Computed values

orthorhombic CuAsTe in Pnma / r2SCAN+rVV10 / net magnetic moment μ 0.00 Bohr magnetons per atom
triclinic Fe2P2O7 in P-1 / r2SCAN+U / net magnetic moment μ 0.00 Bohr magnetons per atom
orthorhombic CuFeO(PO4) in Pnma / r2SCAN+U / net magnetic moment μ 0.00 Bohr magnetons per atom
SrZnSn2 in P21/m / r2SCAN / net magnetic moment μ 0.00 Bohr magnetons per atom
orthorhombic Ca(N3)2 in Fddd / r2SCAN / net magnetic moment μ 0.00 Bohr magnetons per atom
orthorhombic Mg2AsF in Pmmn / r2SCAN / net magnetic moment μ 0.00 Bohr magnetons per atom
monoclinic Cu2ZnSiSeS3 in Cm / r2SCAN / net magnetic moment μ 0.00 Bohr magnetons per atom
cubic K3GaF6 in Fm-3m / r2SCAN / net magnetic moment μ 0.00 Bohr magnetons per atom
orthorhombic ZnSn2O5 in Cmcm / r2SCAN / net magnetic moment μ 0.00 Bohr magnetons per atom
monoclinic LaTaO4 / r2SCAN / net magnetic moment μ 0.00 Bohr magnetons per atom
monoclinic NaSbI4 in C2/m / r2SCAN+rVV10 / net magnetic moment μ 0.00 Bohr magnetons per atom
orthorhombic TaWSi in Pnma / r2SCAN / net magnetic moment μ 0.00 Bohr magnetons per atom